Ta$_2$PtPd (#65) by HSE06 → DOS within ~0.2 eV of E$_F$ 0.491 states/eV per atom, average band velocity magnitude at E$_F$ 6.614 10⁵ m/s
In$_7$P$_6$Sb (#160) by PBEsol → volume 27 Å³/atom
FeZn5 (R32) by PBEsol (remark: not the ground state; without LO-TO splitting) → highest-frequency Γ mode without LO–TO splitting 236 cm⁻¹
MgGa$_2$SiN$_4$ (#121) by HSE06 → theoretical band gap E$_g$ 4.2 eV
tetragonal platinum monosulfide, -0.5% uniaxial strain along [100] by HSE06 → wavenumber of the lowest-lying optical phonon at the Brillouin zone centre (negative if imaginary) 112.8 cm⁻¹
SrBePH (#156) by r2SCAN+D3(BJ) (remark: doubtful: it includes the strain energy of another functional's geometry) → heat of formation -0.9 eV/atom
TaPt$_2$Ni (#139) by SOGGA11 → theoretical band gap E$_g$ 0.0 eV
RbBaAs (#129) by PBEsol → incompressibility 18 GPa
SnPbGe2 (Pmc21), +1.6% biaxial strain in the (001) plane, other dimensions held by r²SCAN → DOS within ~0.2 eV of E$_F$ 0.069 states/eV per atom, E$_{strain}$ 5.641 meV per atom, mean biaxial stress (tension positive) 1.811 GPa
ScAlN2 (Pmm2) by PBEsol → heat of formation -1.6 eV/atom
copper aluminum telluride (#160), +3% uniaxial strain along [1-100] by HSE06 (remark: without LO-TO splitting) → highest-frequency Γ mode without LO–TO splitting 381 cm⁻¹
Cu$_2$CdZrS$_2$Se$_2$ (#42) by HISS → theoretical min. direct gap 2.446 eV
W2InGaO8 (Imm2) by LDA (remark: doubtful: a missing or small moment may come from starting with too little spin, or none) → DOS within ~0.4 eV of E$_F$ 0.445 states/eV per atom
Hf$_3$SnSe$_8$ (#164) by LDA → volume 24 Å³/atom
MgCu$_2$Al (#12) by optPBE-vdW → volume 14 Å³/atom
ScTiCo$_2$ (#65) by PBEsol+DMFT → maximum dynamically screened moment of a d shell in the paramagnetic state 0.351 μB, instantaneous d-shell moment (maximum over sites) 1.614 μB, QP mass enhancement 1.625
TaMn4Rh (F-43m) by RPA@r2SCAN → heat of formation -0.2 eV/atom
tetragonal NbHfO₄ (I-4m2, #119) by AM05 → C$_{33}$ 158.8 GPa, C$_{44}$ 23.99 GPa, Hill-averaged Poisson ratio 0.429, polycrystalline P-wave velocity 5.540 km/s, v$_t$ (polycrystal) 1.952 km/s, θ$_D$ from the mean sound velocity 278.2 K
Ag$_2$PbGeCl$_6$ (#146) by r2SCAN+rVV10 → heat of formation -0.9 eV/atom
tetragonal TiBaN₂ (P4/nmm, #129) by PET-OMAD-S (machine-learned potential) → volume 16 Å³/atom
SnPb$_5$Te$_6$ (#162) by PBEsol → volume 34 Å³/atom
Ti$_3$Zn$_2$In (#65) by SOGGA → DOS within ~0.2 eV of E$_F$ 1.022 states/eV per atom, largest local magnetic moment (spin contribution) 0.071 μB
Pb$_4$SnTe$_5$ (#12) by r²SCAN (remark: without LO-TO splitting) → highest-frequency Γ mode without LO–TO splitting 106 cm⁻¹
TiAl3-type VPd$_3$, -1% biaxial strain in the (001) plane by LDA (VWN) → net spin moment 0.0 μB/atom
BePbN$_2$ (#122) by PBEsol → volume 12 Å³/atom
ScGe$_2$SbSe$_4$S (#8) by r2SCAN+rVV10 → direction-averaged hole mass m$_h$ (harmonic mean) 0.147 m0
Cd$_5$HgS$_2$Te$_4$ (#156) by PET-OMat-S (machine-learned potential) → heat of formation -0.4 eV/atom
1T-titanium(IV) sulfide, +2.25% shear strain between [11-20] and [1-100] by rVV10 → theoretical band gap E$_g$ 0.0 eV [observed: unstrained TiS2 (C6 (CdI2 type), P-3m1): optical gap = 0.7 eV (298 K, near-stoichiometric, slightly Ti-rich)]
CdHg$_2$S$_2$Se (#36) by EV93 → electron effective mass m* 0.06 m0
CsKS (P4/nmm) by PET-OMAD-S+D3(BJ) (machine-learned potential) → incompressibility 21 GPa
Mg$_5$CdZn$_4$Sn$_2$ (#139), +1.6% biaxial strain in the (001) plane by LDA → DOS within ~0.4 eV of E$_F$ 0.347 states/eV per atom
HfSnPt$_2$Se$_8$ (#10), +2.4% uniaxial strain along [100] by r2SCAN+D3(BJ) → a-axis lattice constant 6.539 angstrom, lattice parameter b 3.744 angstrom, c-axis lattice parameter 11.71 angstrom, calculated density 7.641 g/cm^3, ⟨d$_{NN}$⟩ 2.562 angstrom, minimum first-shell coordination distance d$_{min}$ of Se 2.518 angstrom